Computed values

## bixbyite-type In₂O₃(111) with 10.1 HBr per nm² adsorbed on the clean surface, surface area of 1.78 nm² per cell
RPBE//r2SCAN+rVV10 results
remark: a rebuilt layer, which a real surface needn't reach
surface-modification-induced change in vacuum level relative to the electrostatic potential at the slab center: 1.65 eV

## CH₃OH on Mo(110) in the presence of preadsorbed Cp (2.3 × 10¹⁴ cm⁻²), in-plane cell area 1.75 nm²
rev-vdW-DF2 results
shortest adsorbate-to-substrate O–Mo bond distance: 2.34 angstrom
r(C–H) within the adsorbate: 1.10 angstrom
r(C–O) within the adsorbate: 1.44 angstrom
r(O–H) within the adsorbate: 1.00 angstrom

## Ni3Si (Pm-3m), averaged over orientations, single crystal with fully diffuse surfaces
PBEsol + a Boltzmann size-effect model results
remark: not checked against measurements; its bulk resistivity comes from a calculation that missed its lab check
295 K resistivity of a square nanowire, 5 nm × 5 nm cross-section: 93.0 μΩ·cm
295 K resistivity of a square nanowire, 10 nm × 10 nm cross-section: 64.3 μΩ·cm
295 K resistivity of a square nanowire, 20 nm × 20 nm cross-section: 49.5 μΩ·cm
295 K resistivity of a square nanowire, 50 nm × 50 nm cross-section: 40.6 μΩ·cm

## amorphous Al2O3 with 7.2 OH per nm², reaction C4H10O3P* + H2 → BuPO3H2 + H* at a full inhibitor layer of butylphosphonic acid (bound by BuPO3H2 + OH* → PC4H10O3* + H2O; 5.4 per nm²), 1.11 nm² cell, gas at 10 Pa
transition-state theory on HSE06-D3(BJ)//r2SCAN+rVV10 results
remark: r2SCAN+rVV10 missed its lab check on layers' densities and losses; one patch of a glass that a learned potential made; other bonds change too; the reference surface relaxed to a lower form; the slab has a lower form
Ea for desorption of the gaseous product (Arrhenius, 250 °C): 1.01 eV
log10[k_des(product) (s⁻¹)] at 250 °C: 12.6

## Si–C bond cleavage in the SiC or SiCO cluster model SiF₃-CH(SiH₃)₂ by F⁻ in aqueous solution, with 3 extra explicit water molecules and 1 M etchant, via an associative route
r2SCAN-D4/SMD//B3LYP-D4 results
remark: this method missed its lab check
overall free-energy barrier ΔG‡ (25 °C, largest climb from the reactants or any earlier minimum, even an off-pathway one): 102.7 kJ mol⁻¹
log10 of the Eyring rate constant per bond (s⁻¹) at 25 °C and 1 M etchant: -5.2

## pre-reaction complex of the gas-phase ligand exchange MoO₂Br₂ + AlH₃ → MoH(O)₂Br + AlH₂Br, spin singlet
ωB97M-V//ωB97X-D3(BJ) results
remark: not checked against measurements
enthalpy change from the free reactants at 298 K: -73.9 kJ mol⁻¹

## Si2=N• dangling bond near the Si₃N₄/polar Al₀.₂₅Ga₀.₇₅N interfaces, 2.7 Å into the amorphous Si3N4 from interface 1, the metal face, (0001), of Al0.25Ga0.75N against Si3N4, total charge 0, reaction: N• + H2 → N-H + H
LC-ωPBE results
remark: one path at one site in one model; the dangling bond's spin starts on another atom; the released atom ends up bonded, not free; not checked against measurements
ΔE_rxn: -1.78 eV

## Ni₇Y₃B₂ (#194), structure optimized with r2SCAN
PBEsol + Boltzmann transport with a constant mean free path results
remark: not checked against measurements
orbital magnetoresistance with the field perpendicular to the current (three-axis average, field × mean free path = 100 T nm): 3.6 %
orbital magnetoresistance with the field perpendicular to the current (three-axis average, field × mean free path = 1000 T nm): 61 %
orbital contribution to the longitudinal magnetoresistance at Bλ = 100 T nm, averaged over x, y and z: 1.8 %
orbital contribution to the longitudinal magnetoresistance at Bλ = 1000 T nm, averaged over x, y and z: 22 %

## a-MoO₃ surface (4.1 OH nm⁻²) representing the native oxide of molybdenum, reaction OH* + H2 → H* + H2O, supercell area 1.46 nm², p_gas = 10 Pa
transition-state theory on rev-vdW-DF2//r2SCAN+rVV10 results
remark: not checked against measurements; one patch of a glass that a learned potential made; other bonds change too
Ea for desorption of the gaseous product (Arrhenius, 250 °C): 0.71 eV
log10[k_des(product) (s⁻¹)] at 250 °C: 10.1

## single molybdenum atom on free-standing graphene with a divacancy whose 4 rim carbons each carry one H
RPBE on r2SCAN+rVV10 geometries results
remark: the same calculation in r2SCAN+rVV10 missed its lab check; a lower state that displaces an atom of the sheet isn't counted
E_bind at the most favourable binding site, free-atom reference, positive when bound: 1.39 eV
energy at the global minimum site vs. adatom on the pristine sheet: -1.56 eV

## amorphous SiO₂ with a surface OH density of 4.1 nm⁻², band of the Hf-N stretch of N bonded to two C and Hf (mixed with the rock of CH3 bonded to C; 2 modes per cell) at the reacting site after the step O-H* + O-Hf(NEtMe)3* → (O)2Hf(NEtMe)2* + HNEtMe (earlier: Hf(NEtMe)4 binds at O-H and loses NEtMe as HNEtMe), in-plane cell area of 1.5 nm²
PBEsol results
remark: not checked against measurements; one small patch, and a learned potential made the glass; the product may have lower forms
IR intensity per cell with the field normal to the surface: 14 km/mol

## In in place of one Al atom 4.9 Å below the Al/Sc-terminated Al3Sc(111) surface
RPBE on rescaled rev-vdW-DF2 geometries results
remark: the same calculation in rev-vdW-DF2 missed its lab check on pure metals
substitution energy of In for Al (In referenced to gas-phase InH₃ minus 3/2 H₂, Al to solid Al): -1.22 eV

## low-density amorphous InGaZnO₄ (5.24 g/cm³), Ga atom (neighbours O at 1.89, 1.89, 1.97 and 2.01 Å; H at 1.62 Å; nearest metal Zn at 2.93 Å; 1.62 Å from the defect) at interstitial H (charge -1; as H on metal; nearest metals Ga at 1.6 Å, Zn at 2.4 Å, Zn at 2.4 Å, Zn at 2.8 Å and In at 3.0 Å)
r2SCAN results
remark: not checked against measurements; a learned potential made the glass; usually not the lowest form at this charge; without the cell's charged background, about 0.2 eV higher per unit of positive charge; with the core hole its sign may differ
initial-state contribution to the Ga 1s binding energy shift from the average over Ga atoms in the defect-free film: -0.37 eV
initial-state contribution to the Ga 1s binding energy shift, referenced to the same atom with no defect present: -0.22 eV

## C (#227), interstitial Mo atom
DD-RSH-CAM results
remark: a lower state may be missing; not converged with the cell's size; less sure for a partly filled d or f shell; this method missed its lab check
(1+/0) CTL above the VBM: 0.99 eV
(1+/0) CTL below the CBM: 4.57 eV
(0/1-) CTL above the VBM: 5.05 eV
(0/1-) CTL below the CBM: 0.50 eV

## A15 Mo3Si (Pm-3n), (111) top surface, current along [10-1], single crystal with fully diffuse surfaces
r2SCAN + a Boltzmann size-effect model results
remark: not checked against measurements; its bulk resistivity comes from a calculation that missed its lab check
film resistivity ρ at t = 5 nm, T = 295 K: 21.3 μΩ·cm
film resistivity ρ at t = 10 nm, T = 295 K: 17.2 μΩ·cm
film resistivity ρ at t = 20 nm, T = 295 K: 15.0 μΩ·cm

## a free-standing (001) film of 6 cation layers cut from polar orthorhombic (Pca21) HfO2, polar axis c, 1×2 cell, with 2 × (OH⁻ added on the positive face and H⁺ added on the negative face), doped with 1 Mg for Hf and 1 O vacancy per 52 Å² cell, dopants in the middle layers
PBEsol on r2SCAN+rVV10 geometries results
remark: not checked against measurements; the doped film is only metastable
solution energy (taking up rock-salt MgO and giving off monoclinic HfO2): 0.750 eV per Mg